Computed values

At the PBEsol level, LaLi₂NaSb₂ (P3̄m1, No. 164) shows a wavenumber of the lowest-lying optical phonon at the Brillouin zone centre (negative if imaginary) of 90.88 cm⁻¹, a mean phonon thermal conductivity κph at a temperature of 300 K of 3.897 W/(m K), an in-plane (⊥ c) lattice thermal conductivity at 300 K of 4.516 W/(m K), a lattice thermal conductivity κL along c at 300 K of 2.657 W/(m K) and a mean κ_lat of the monoisotopic crystal at T = 300 K of 3.929 W/(m K).
According to PBEsol, ZnPbP2 (P-4m2) has a single-crystal elastic constant C44 of 44.34 GPa, an isotropic Poisson ratio (VRH) of 0.284, a longitudinal acoustic velocity (polycrystalline average) of 4.277 km s⁻¹, a transverse acoustic velocity vT in polycrystalline form of 2.351 km s⁻¹ and an elastic Debye temperature θD of 272.4 K.
At the r2SCAN level, Li₂SiTe₃ (Cc, No. 9) shows an electron effective mass of 1.01 m_e.
At the HSE06 level, Cd₅MgSe₄Te₂ (P31m, No. 157) (with the lattice vectors of MgZn₅Se₄Te₂) shows a calculated energy band gap of 2.0 eV.
According to r2SCAN, As₂ScSi₂Zr (P4mm, No. 99) has a V/N of 18 Å^3/atom.
According to PBEsol, BaO₃Zr (I4/mcm, No. 140) ((001)-plane biaxial strain: +3%, cell clamped out of plane) has a wavenumber of the lowest-lying optical phonon at the Brillouin zone centre (negative if imaginary) of -44.05 cm⁻¹, an average high-frequency dielectric constant of 4.940, a direction-averaged n(0) of 2.223 and an optical birefringence (extraordinary minus ordinary) of 0.008. In experiments on unstrained BaO3Zr (Pm-3m), the electronic permittivity is 4.
According to WC, Ge₅Si (Imm2, No. 44) has a V/N of 22 Å^3/atom.
At the PET-OMat-S (machine-learned potential) level, CuLaTe (P6̄m2, No. 187) (with the lattice vectors of LaPdTe) (remark: without LO-TO splitting) shows an ω_max(Γ) of 152 cm⁻¹.
At the r2SCAN level, Hf3TaPd2Si4 (Cm) shows a ρ_calc of 10.76 g cm⁻³, a mean nearest-neighbour distance of 2.511 angstrom, a length of lattice vector a of 8.808 angstrom, a cell parameter along the b axis of 5.325 angstrom, a cell length c of 7.597 angstrom and a conventional unit-cell parameter β of 115.6 degrees.
At the PET-OMAD-S (machine-learned potential) level, NiOZr₃ (Cmcm, No. 63) (ε_biax = +1.5% in the (010) plane) (remark: without LO-TO splitting) shows an ω_max(Γ) of 467 cm⁻¹.
According to HSE06, BaCuGaZn (R3m, No. 160) has a density of states within about 0.2 eV of the Fermi energy of 0.396 states/eV per atom and an average Fermi velocity of 5.547 10⁵ m/s.
At the PET-OMat-S (machine-learned potential) level, Ti6MoWGe4 (C2/m) shows a V/N of 16 Å^3/atom.